| Compound | Symmetry | System | Functional | Remark | Result |
|---|---|---|---|---|---|
| WO₃ | No. 129 | +1.6% equibiaxial strain in (001), other strain components zero | r2SCAN meta-GGA | - | energy relative to the unstrained structure 11.64 meV/atom; mean in-plane stress σ_∥ (positive = tensile) 8.582 GPa |
| Cd₃S₂Se | No. 156 | -3% equibiaxial strain in (0001), other strain components zero | DFT (PBE) | - | energy relative to the unstrained structure 20.68 meV/atom; mean in-plane stress σ_∥ (positive = tensile) -3.975 GPa |
| NbTa₃O₁₀ | No. 25 | +1% (001) biaxial strain | PET-MAD-S 1.6 (machine-learned potential) | - | energy relative to the unstrained structure 2.802 meV/atom; mean in-plane stress σ_∥ (positive = tensile) 3.580 GPa |
| Ta₂SrBa₃O₉ | No. 164 | -2% (11-20) biaxial strain | SevenNet-l3i5 (machine-learned potential) | - | energy relative to the unstrained structure 6.828 meV/atom; mean in-plane stress σ_∥ (positive = tensile) -3.562 GPa |
| B2 InPd | - | -2% strain applied along the [110] axis | MACE-MPA-0 (machine-learned potential) | - | energy relative to the unstrained structure 1.340 meV/atom; σ (uniaxial, tension positive) -1.187 GPa |
| Nb₂C | No. 164 | +1% (0001) biaxial strain | MACE-MPA-0 (machine-learned potential) | - | energy relative to the unstrained structure 3.721 meV/atom; mean in-plane stress σ_∥ (positive = tensile) 4.163 GPa |
| ZrTi3Si8 | Amm2 | -1.5% uniaxial strain along [100] | PET-MAD-S 1.6 (machine-learned potential) | - | energy relative to the unstrained structure 2.348 meV/atom; σ (uniaxial, tension positive) -3.390 GPa |
| NbTaAl₂N₄O₂ | No. 1 | uniaxially strained by -2.4% along [100], zero transverse strain | PET-OMat-S (machine-learned potential) | - | energy relative to the unstrained structure 3.474 meV/atom; σ (uniaxial, tension positive) -2.654 GPa |
| TiZrPb₂O₆ | No. 25 | +1% (010) biaxial strain | DFT-LDA | - | energy relative to the unstrained structure 1.770 meV/atom; mean in-plane stress σ_∥ (positive = tensile) 2.066 GPa |
| AlGaPAs | No. 25 | -0.5% (001) biaxial strain | MACE-MPA-0 (machine-learned potential) | - | energy relative to the unstrained structure 0.374 meV/atom; mean in-plane stress σ_∥ (positive = tensile) -0.544 GPa |
| Ga₂In₂As₃P | No. 156 | +3% (10-10) biaxial strain | DFT (PBEsol) | - | energy relative to the unstrained structure 16.34 meV/atom; mean in-plane stress σ_∥ (positive = tensile) 3.531 GPa |
| BN | No. 187 | +1.5% (0001) biaxial strain | vdW-DF | - | energy relative to the unstrained structure 12.75 meV/atom; mean in-plane stress σ_∥ (positive = tensile) 13.78 GPa |
| elpasolite InAgCs₂Cl₆ | - | +1.5% (001) biaxial strain | PET-OMAD-S (machine-learned potential) | - | energy relative to the unstrained structure 1.840 meV/atom; mean in-plane stress σ_∥ (positive = tensile) 0.660 GPa |
| cubic GaMo₄Se₈ | - | +1.2% (110) biaxial strain | MACE-MPA-0 (machine-learned potential) | - | energy relative to the unstrained structure 2.473 meV/atom; mean in-plane stress σ_∥ (positive = tensile) 1.549 GPa |
| SnZn₂GeO₆ | No. 146 | -1.6% (0001) biaxial strain | DFT (PBEsol) | - | energy relative to the unstrained structure 7.117 meV/atom; mean in-plane stress σ_∥ (positive = tensile) -6.635 GPa |
| CoCuSn2 | P-3m1 | -0.5% biaxial strain in the (11-20) plane | PET-MAD-S 1.6 (machine-learned potential) | - | energy relative to the unstrained structure 0.388 meV/atom; mean in-plane stress σ_∥ (positive = tensile) -0.700 GPa |
| CoCr₃S₄Br₄ | - | two-dimensional structure, uniaxially strained by -1.2% along a shortest lattice vector | PET-OMat-S (machine-learned potential) | - | energy relative to the unstrained structure 1.186 meV/atom; uniaxial stress (tension positive) -1.192 N/m |
| NdLaH₆ | No. 166 | +1.5% equibiaxial strain in (0001), other strain components zero | PET-OMat-S (machine-learned potential) | - | energy relative to the unstrained structure 2.999 meV/atom; mean in-plane stress σ_∥ (positive = tensile) 2.976 GPa |
| alpha-NaS | No. 189 | +0.8% (0001) biaxial strain | PET-OMAD-S+D3(BJ) (machine-learned potential) | - | energy relative to the unstrained structure 0.629 meV/atom; mean in-plane stress σ_∥ (positive = tensile) 0.589 GPa |
| bromellite (BeO) | - | +1% equibiaxial strain in (0001), other strain components zero | DFT (PBE) | - | energy relative to the unstrained structure 4.228 meV/atom; mean in-plane stress σ_∥ (positive = tensile) 6.692 GPa |
| GaIn₃Te₄ | No. 156 | +1% (0001) biaxial strain | DFT-LDA | - | energy relative to the unstrained structure 1.415 meV/atom; mean in-plane stress σ_∥ (positive = tensile) 0.616 GPa |
| Fe₂O₃ | No. 167 | -4.5% (0001) biaxial strain | DFT (PBEsol) | doubtful | energy relative to the unstrained structure 37.18 meV/atom |
| wurtzite CdSe | - | +0.5% strain applied along the [0001] axis | Stillinger-Weber (force field) | - | energy relative to the unstrained structure 0.188 meV/atom; σ (uniaxial, tension positive) 0.436 GPa |
| Sn₂SSe | No. 31 | +1% (010) biaxial strain | rev-vdW-DF2 | - | energy relative to the unstrained structure 1.098 meV/atom; mean in-plane stress σ_∥ (positive = tensile) 0.795 GPa |
| GaNbO4 | Cmmm | +1.5% biaxial strain in the (001) plane, other dimensions held | DFT (PBE) | - | energy relative to the unstrained structure 5.330 meV/atom; mean in-plane stress σ_∥ (positive = tensile) 5.302 GPa |
| In2GaAl2N5 | R3m | +2.4% biaxial strain in the (0001) plane, other dimensions held | DFT (PBEsol) | - | energy relative to the unstrained structure 16.58 meV/atom; mean in-plane stress σ_∥ (positive = tensile) 8.514 GPa |
| ZrHfSr₂O₆ | No. 124 | +1.5% equibiaxial strain in (001), other strain components zero | SevenNet-l3i5 (machine-learned potential) | - | energy relative to the unstrained structure 6.309 meV/atom; mean in-plane stress σ_∥ (positive = tensile) 4.614 GPa |
| antifluorite PbMg₂ | - | -1.5% strain applied along the [001] axis | PET-OMat-S (machine-learned potential) | - | energy relative to the unstrained structure 0.848 meV/atom; σ (uniaxial, tension positive) -0.664 GPa |
| rhombohedral TiBaO₃ | No. 160 | +2% (0001) biaxial strain | PET-MAD-S 1.6+D3(BJ) (machine-learned potential) | - | energy relative to the unstrained structure 9.479 meV/atom; mean in-plane stress σ_∥ (positive = tensile) 5.615 GPa |
| wurtzite SiGe | P63mc | -2.4% uniaxial strain along [11-20] | DFT (PBEsol) | - | energy relative to the unstrained structure 6.214 meV/atom; σ (uniaxial, tension positive) -3.886 GPa |
| bcc Fe | - | -1.2% strain applied along the [001] axis | EAM (force field) | - | energy relative to the unstrained structure 0.686 meV/atom; σ (uniaxial, tension positive) -1.540 GPa |
| GeSi₅ | No. 12 | -2% strain applied along the [010] axis | DFT (PBEsol) | - | energy relative to the unstrained structure 4.056 meV/atom; σ (uniaxial, tension positive) -3.194 GPa |